First-principles data

formula, space group, system, method, remark, result
Cu3CSe, Pmmm, +1.5% uniaxial strain along [100], PBE+D3(BJ), -, density of states within about 0.2 eV of the Fermi level 0.782 states/eV per atom
SiSn, I-4m2, -, LDA, -, density of states within about 0.2 eV of the Fermi level 0.395 states/eV per atom; mean Fermi velocity 12.62 10⁵ m/s
TiNbCoAl5, P4/mmm, -, PBE, -, density of states within about 0.2 eV of the Fermi level 0.677 states/eV per atom; shear modulus (Hill average) 76.77 GPa; Young's modulus (Hill average) 191.6 GPa; elastic constant C11 195.3 GPa; elastic constant C12 125.5 GPa; elastic constant C13 69.61 GPa
Hf2ZrTaSi4, Pmmm, at 12 GPa, rSCAN, -, density of states within about 0.2 eV of the Fermi level 0.447 states/eV per atom
fluorite-type platinum dialuminide, -, +2% biaxial strain in the (001) plane, rVV10, -, density of states within about 0.2 eV of the Fermi level 0.401 states/eV per atom; mean Fermi velocity 9.743 10⁵ m/s
Y2MnCoO6, P-6m2, -, r2SCAN, not the ground state, density of states within about 0.2 eV of the Fermi level 0.369 states/eV per atom; spin polarisation near the Fermi level -86.25 %; largest spin moment on one atom 3.170 μB
In3Bi, Fm-3m, -, PW91, -, density of states within about 0.2 eV of the Fermi level 0.541 states/eV per atom
Ta3SnSe8, -, sheet, rSCAN, -, density of states within about 0.2 eV of the Fermi level 0.428 states/eV per atom
CrZrCN, R3m, -1.5% biaxial strain in the (0001) plane, r2SCAN+rVV10, not the ground state, density of states within about 0.2 eV of the Fermi level 0.281 states/eV per atom; mean Fermi velocity 3.923 10⁵ m/s; spin polarisation near the Fermi level 55.62 %; largest spin moment on one atom 2.713 μB
NbWS2Se2, P-6m2, -, PBE, -, density of states within about 0.2 eV of the Fermi level 0.469 states/eV per atom
CdCu3S4, P3m1, -, PBEsol, -, density of states within about 0.2 eV of the Fermi level 0.666 states/eV per atom
Pb2TiMnO6, P4/mmm, -, PBE+U, -, density of states within about 0.2 eV of the Fermi level 0.223 states/eV per atom; spin polarisation near the Fermi level 55.14 %; largest spin moment on one atom 3.348 μB
Ga4Sb3Bi, P-43m, +0.8% biaxial strain in the (001) plane, PBE, -, "density of states within about 0.2 eV of the Fermi level 0.026 states/eV per atom; energy relative to the unstrained cell 0.708 meV/atom; mean in-plane stress, positive in tension 0.543 GPa"
HfTiN2, P-6m2, +2% uniaxial strain along [1-100], PBE, -, "density of states within about 0.2 eV of the Fermi level 0.262 states/eV per atom; energy relative to the unstrained cell 5.829 meV/atom; uniaxial stress, positive in tension 8.574 GPa"
L21 Co2NiGe, -, -, PBEsol, -, density of states within about 0.2 eV of the Fermi level 1.241 states/eV per atom; mean Fermi velocity 2.328 10⁵ m/s; spin polarisation near the Fermi level -56.66 %; largest spin moment on one atom 1.017 μB
Ag6GaSb, Pmm2, -, PBEsol, -, density of states within about 0.2 eV of the Fermi level 0.260 states/eV per atom
BaSrRu2O6, Amm2, +1.2% biaxial strain in the (001) plane, PBEsol, -, "density of states within about 0.2 eV of the Fermi level 0.623 states/eV per atom; energy relative to the unstrained cell 3.367 meV/atom; mean in-plane stress, positive in tension 3.918 GPa"
Li3RuC4, Immm, -, vdW-DF, -, density of states within about 0.2 eV of the Fermi level 0.299 states/eV per atom
Hf2TaNbC4, C2/m, -0.5% biaxial strain in the (001) plane, PBE, -, "density of states within about 0.2 eV of the Fermi level 0.297 states/eV per atom; energy relative to the unstrained cell 1.190 meV/atom; mean in-plane stress, positive in tension -3.224 GPa"
Sc6MgCdC2, Fm-3m, +3% biaxial strain in the (001) plane, PBE, -, "density of states within about 0.2 eV of the Fermi level 1.119 states/eV per atom; mean in-plane stress, positive in tension 4.173 GPa"
FeCo2NiB2, Fmm2, -3% biaxial strain in the (100) plane, PBE, -, density of states within about 0.2 eV of the Fermi level 0.918 states/eV per atom; spin polarisation near the Fermi level -47.72 %; largest spin moment on one atom 1.766 μB
PtCo2NiSi4, Pm, on the lattice of PtPd2NiSi4, PBE, -, density of states within about 0.2 eV of the Fermi level 0.355 states/eV per atom
TiMoTe4, P-6m2, +2% uniaxial strain along [1-100], LDA, -, density of states within about 0.2 eV of the Fermi level 0.361 states/eV per atom
Co3Ir, Pmm2, -, r2SCAN, -, density of states within about 0.2 eV of the Fermi level 0.844 states/eV per atom; mean Fermi velocity 3.418 10⁵ m/s; spin polarisation near the Fermi level -38.20 %; largest spin moment on one atom 1.935 μB